* low-density a-InGaZnO4 (ρ = 4.75 g/cm³), O atom (neighbours In at 2.06 Å (which has 4 O), In at 2.16 Å (5 O), Zn at 2.16 Å (4 O), In at 2.34 Å (6 O); 2.42 Å from the defect) at an O vacancy (charge +2; the missing O was bonded to 2 In and 2 Zn; nearest metals Zn at 1.9 Å, Zn at 2.3 Å, In at 2.3 Å, In at 3.0 Å and Zn at 3.3 Å): r2SCAN with a full core hole (remark: such values missed their lab check; a learned potential made the glass; the structure isn't a minimum in HSE06; includes a lasting rearrangement of the glass) E_onset(with defect) − E_onset(without defect) for the same atom's O K-edge absorption -0.37 eV, defect-induced shift of the same atom's O K-edge absorption centroid -0.43 eV